{"formula": "monoclinic ZrO2", "sg": "P21/c", "case": "Nb on Zr's site next to Si on Zr's site, charge -1, spin 1, about C1 symmetry, nucleus: O with 3 Zr at 2.13 to 2.25 Å and 1 Nb at 2.21 Å, 2.21 Å from the atom with the most spin", "xc": "r2SCAN on HSE06 geometries", "remark": "in a test radical the isotropic part was over 25% off the all-electron value", "a_iso(¹⁷O) [MHz]": -0.82, "¹⁷O anisotropic hfi parameter (A∥ − a)/2 [MHz]": 1.36}
{"formula": "wurtzite ZnO", "sg": "P63mc", "case": "P on O's site, net spin 1 μB at charge +4 and 0 μB at charge +3", "xc": "HISS", "remark": "it has rearranged away from the named sites; one charge is never the lowest (negative U); the same atoms are lower as another defect; an unsure charge correction; one vibration describes it poorly; such values missed their lab check", "Huang–Rhys factor for lattice relaxation after the charge-state change +3 → +4, evaluated in charge state +4": 100, "effective phonon energy ħΩ in charge state +4, along the +4/+3 configuration coordinate [meV]": 10, "Huang–Rhys factor for lattice relaxation after the charge-state change +4 → +3, evaluated in charge state +3": 61, "effective phonon energy ħΩ in charge state +3, along the +4/+3 configuration coordinate [meV]": 18, "spectral width of the emission at T = 0 K (e⁻ capture, initial q = +4) [eV]": 0.32}
{"formula": "hafnium(IV) oxide (HfO2)", "sg": "Pca2_1", "case": "polar orthorhombic structure, axes b < c < a, in tension along [010], other stresses relaxed", "xc": "r2SCAN meta-GGA", "transverse strain ε_[100] under an applied tensile strain of 1% [%]": -0.3, "transverse strain ε_[100] under an applied tensile strain of 2.5% [%]": -0.8, "transverse strain ε_[100] under an applied tensile strain of 5% [%]": -1.5, "transverse strain ε_[100] under an applied tensile strain of 7.5% [%]": -2.1, "transverse strain ε_[100] under an applied tensile strain of 10% [%]": -2.8, "transverse strain ε_[100] under an applied tensile strain of 12.5% [%]": -3.6}
{"formula": "clean Mo(110)", "case": "ordered monolayer of the alcohol C8H18O (R-OH → RO* + ½ H2, R = octyl)", "xc": "rev-vdW-DF2", "remark": "not checked against measurements; a small difference, which magnifies errors", "energy change per molecule added on taking the packing density from 3.58 to 4.09 per nm² (negative if energy is released) [eV]": -2.1, "energy change per molecule added on taking the packing density from 4.09 to 4.77 per nm² (negative if energy is released) [eV]": -1.9}
{"formula": "first transition state in the aqueous oxidation of the Si-P bond of SiH2(OH)-PH2 (a cluster model of phosphorus-doped silicon) by H2O2 with NH3", "case": "3 further explicit waters, etchant at 1 mol/L, its parts already together, multistep oxidation; at this point: Si-O forms", "xc": "ωB97M-V/SMD//B3LYP-D4", "Wiberg bond order between the central Si and the leaving P": 0.93, "intrinsic atomic orbital (IAO) charge on the Si center [e]": 1.01, "q_IAO(leaving P) [e]": -0.20, "Si-O Wiberg bond order (forming bond)": 0.16}
{"formula": "hexagonal La2O3", "sg": "P-3m1", "case": "Mn on La's site, charge 0, spin 2, about C1 symmetry, nucleus: La with 7 O at 2.36 to 2.75 Å, 4.03 Å from the atom with the most spin, mean of 2 alike", "xc": "r2SCAN on HSE06 geometries", "N↑ − N↓ in the atom's Voronoi cell [electrons]": 0.004}
{"formula": "vapor-phase conversion of PtCl2(CO)2 into PtH(PH2)Cl2(CO)2 via PH3 oxidative addition", "xc": "ωB97X-D3(BJ)", "activation entropy at 298 K and 1 bar relative to the separated reactants on the singlet surface [J/(mol K)]": -140.3, "zero-point vibrational energy contribution to the enthalpy of activation from separated reactants along the singlet path [kJ/mol]": -0.1}
{"formula": "initially bare Si(100), with buckled dimers (p(2×2)), then modified (added H: 6.8 per nm²)", "case": "recoil ejection of H from the surface, kick along the outward normal to the H atom, which has 1 H-Si bond to the surface and is outermost, 1.18 nm² cell at 0 K", "xc": "r2SCAN meta-GGA", "remark": "this method missed its lab check on differences between elements' cohesive energies", "energy to remove a neutral H atom to infinity without relaxation [eV]": 3.51}
{"formula": "encounter complex for gas-phase conversion of HfF4 and SiCl(CH3)3 into HfClF3 and SiF(CH3)3 by ligand exchange", "case": "singlet", "xc": "PW6B95-D3(BJ)//ωB97X-D3(BJ)", "remark": "not checked against measurements", "enthalpy change from the free reactants at 298 K [kJ/mol]": -43.4}
{"formula": "second saddle point along the reaction path for Ti–O bond rupture by NH3 in water-solvated Ti(OH)3-OTi(OH)3 (cluster model for TiO2)", "case": "3 further explicit waters, etchant at 1 mol/L, a path on which the metal first binds the new group; at this point: Ti-O breaks", "xc": "B3LYP-D4/C-PCM", "length of the Ti–O bond to the leaving group [angstrom]": 2.894, "imaginary frequency magnitude [cm^-1]": 58}
{"formula": "Hf0.5Zr0.5O2 in the polar orthorhombic Pca2_1 structure with La replacing 6.25% and Ce replacing 3.12% of the cations, charge-balanced by vacancies on 1.56% of the O sites", "case": "stress-free, one quasi-random Zr15Hf14La2CeO63 cell, uniform polarization reversal with the polar and spacer layers swapping roles", "xc": "DFT (PBEsol)", "remark": "the same calculation in r2SCAN+rVV10 missed its lab check; real films switch at far lower fields", "forward intrinsic coercive field (maximum-slope estimate from the switching path) [MV/cm]": 8.8, "intrinsic coercive field for backward switching, from the steepest slope of the energy path [MV/cm]": 7.6}
{"formula": "platinum dialuminide (PtAl2)", "sg": "Fm-3m", "case": "Ca impurity, rich limits set by the pure elements or spontaneous vacancies, ignoring other compounds", "xc": "optB86b-vdW on r2SCAN geometries", "remark": "the same calculation in r2SCAN missed its lab check", "activation energy for Al-vacancy-mediated diffusion at equilibrium under Pt-rich conditions, referenced to the most stable site [eV]": 1.34, "Q (V_Al mechanism, equilibrium, Al-rich, from the most stable site) [eV]": 2.67}
{"formula": "zircon-type hafnium(IV) silicate", "case": "defect pair of an O vacancy defect and antisite Si on the Hf sublattice, charge -1, spin 1/2, about C1 symmetry, nucleus: O with 1 Si at 1.61 Å and 1 Hf at 2.16 Å, 2.38 Å from the atom with the most spin", "xc": "HSE06 hybrid DFT", "¹⁷O A-tensor eigenvalue of smallest magnitude [MHz]": -81.9, "principal component of A(¹⁷O) with the second-largest magnitude [MHz]": -82.1, "¹⁷O principal hyperfine coupling constant (largest in magnitude) [MHz]": -107, "A_iso^core(¹⁷O) [MHz]": 5.33}
{"formula": "oxygen vacancy (V_O) in the vicinity of the HfO2/Ge(001) interface", "case": "0.2 Å into the amorphous HfO2 from interface 2, the lower (001) face of Ge against HfO2, at a site bonded to 2 Ge + 1 Hf", "xc": "TASK", "remark": "one site in one model; includes a wider rearrangement of the stack; the carrier is trapped on other atoms nearby; a lower structure may be missing; the same calculation in HSE06 missed its lab check", "effective electron correlation energy, U_eff, of the defect in charge state +1 [eV]": -1.41}
{"formula": "CH3CH2OH* → CH3CH2O* + H* on Ru(0001) precovered with 4.9 C2H5/nm²", "case": "1.02 nm² cell", "xc": "harmonic transition-state theory on RPBE//rev-vdW-DF2", "remark": "the layer has a lower arrangement that the search missed; the layer rearranges into a lower form than its reference; the search may have missed a lower arrangement of the layer; the reactant is unbound in this method, so this means little", "log10 of the forward rate constant in s⁻¹ at 200 °C": 8.3, "log10 of the forward rate constant in s⁻¹ at 300 °C": 9.1, "log10 of the forward rate constant in s⁻¹ at 400 °C": 9.6}
{"formula": "a shorted capacitor of tetragonal (P4mm) PbZr0.5Ti0.5O3 (001) between Ni(001) electrodes", "case": "16 cation planes thick, ending in (Zr,Ti)O2 below and PbO above, ordered alloy, fcc Ni strained to fit the film, single domain, at the bottom electrode", "xc": "PBEsol with a finer k-mesh on r2SCAN+rVV10 geometries", "remark": "the same calculation in r2SCAN+rVV10 missed its lab check; an interface reacted; carriers spilled into the film in r2SCAN+rVV10, so barriers and fields reflect a pinned band edge, not the interface; includes any change in the interface's bonding", "Φn(P away from electrode) − Φn(P toward electrode) [eV]": 1.44}